Calculated properties

formula, symmetry, theory, V/N [A^3/atom]
monoclinic ordered CdS0.2Se0.8, C2/m, r2SCAN meta-GGA, 22.5